DFT results

RPBE//rev-vdW-DF2 gives the decomposition of surface-bound CHCHCHCHCHCH to surface-bound CHCHCHCHCHC and hydrogen adatom on Co(0001) (remark: not checked against measurements) a reaction energy at infinite separation of the adsorbed species of 0.01 eV.

rev-vdW-DF2//r2SCAN+rVV10 gives the reaction Si-H* + SiH2(NEt2)2 → Si-SiH2(NEt2)* + HNEt2 (ligand exchange on a hydrogen-ended surface) on Si(100)-(2×1)-H with singly H-terminated dimer atoms (periodic surface cell, 1.18 nm²) (remark: not checked against measurements; the by-product is still bonded) a reaction energy from separated reactants to adsorbed products, before desorption of 0.09 eV and a ΔE_des of the gaseous product of -0.01 eV.

r2SCAN on r2SCAN+rVV10 geometries gives the reaction Al-O + HF → Al-F + H-O of one molecule with one Al-O bond in non-crystalline Al2O3 (attack on the Al of an AlO5 unit at one 1.88 Å bond chosen for a low saddle point, leaving O shared by 3 Al at 94° and 131° to that bond) (remark: the same calculation in r2SCAN+rVV10 missed its lab check on reaction energies; a learned potential made the glass; other bonds change too; the search is unsure in glasses with a metal) a reaction energy ΔE referenced to the isolated molecule and the bare glass, negative if favorable of -0.84 eV.

rev-vdW-DF2 predicts that the surface reaction HCOOH_ads → COOH_ads + H_ads on Ir(111) with 11.6 × 10¹⁴ cm⁻² of preadsorbed F (cell cross-section 1.03 nm^2) (remark: not checked against measurements) has a reaction energy at infinite separation of the adsorbed species of -0.28 eV.

r2SCAN+rVV10//rev-vdW-DF2 gives the dissociation of CH3Cl* into CH3* and Cl* on the Si-terminated HfSi(210) surface (lattice parameters b < c < a) (remark: not checked against measurements) a reaction energy at infinite separation of the adsorbed species of -1.41 eV.

HSE06-D3(BJ)//r2SCAN+rVV10 gives the reaction Cl* + H* → HCl(g) (recombinative desorption) at the two atoms of one dimer (Si-Cl and Si-H) on H-precovered Si(001)-(2×1), reaction site excepted, with one Ge atom in the subsurface directly under the site (periodic surface cell, 2.36 nm²) (remark: not checked against measurements) a reaction energy ΔE_r to the isolated products of 3.01 eV.

rev-vdW-DF2//r2SCAN+rVV10 predicts that the reaction MoO2Cl2 → MoO2Cl* + Cl* at a full inhibitor layer of hexanethiol (bound by HexSH → C6H13* + S* + ½ H2; 2.6 per nm²), less one molecule per cell, on clean (110) surface of molybdenum (simulation cell cross-section 1.54 nm²) (remark: not checked against measurements) has a ΔE_r for forming the adsorbed products from the non-interacting reactants of -4.31 eV.

PBE0-D3(BJ) on r2SCAN+rVV10 geometries predicts that the reaction Hf-O + HF → Hf-F + H-O of one molecule with one Hf-O bond in non-crystalline HfO2 (average of 3 typical bonds) (remark: the same calculation in r2SCAN+rVV10 missed its lab check on reaction energies; a learned potential made the glass; the search is unsure in glasses with a metal; many such bonds gave no path; at some sites the attacked bond doesn't fully break) has a reaction energy ΔE referenced to the isolated molecule and the bare glass, negative if favorable of -0.11 eV.

optB88-vdW//rev-vdW-DF2 gives the reaction RhCp(CO)2* + H* → Rh(CO)2* + CpH* on Rh(211) (remark: this method puts whole depositions too far uphill; a bond is so stretched that an adsorbate may be little more than its pieces) a reaction energy at infinite separation of the adsorbed species of 0.05 eV.

rev-vdW-DF2//r2SCAN+rVV10 predicts that the reaction [C4H9S]* + Zr(NMe2)4 → NMe2* + [C4H9S]Zr(NMe2)3 (Zr(NMe2)4 = tetrakis(dimethylamido)zirconium) at a full inhibitor layer of butanethiol (bound by BuSH → C4H9S* + ½ H2; 6.1 per nm²), less one molecule per cell, on clean (111) surface of copper (simulation cell cross-section 1.48 nm²) (remark: not checked against measurements; a surface atom is drawn up, over an unknown barrier; the separated products may be too high) has a ΔE_r for non-interacting reactants going to non-interacting products of 1.88 eV.

rev-vdW-DF2 predicts that cyclo[C(CH3)CH2CH2CH2CH2]_ads → cyclo[C(CH3)CH2CH2CH2CH]_ads + H_ads at the ruthenium (0001) surface (remark: not checked against measurements) has a reaction energy at infinite separation of the adsorbed species of -0.75 eV.

r2SCAN+rVV10//rev-vdW-DF2 gives the formation of Al(CH3CH(CH2)CH3)* and CH3O* from Al(CH3CH(CH2)CH3)(CH3O)* on the Al3Ta(110) surface terminated by aluminum (remark: this method puts whole depositions too far uphill) a reaction energy at infinite separation of the adsorbed species of 0.69 eV.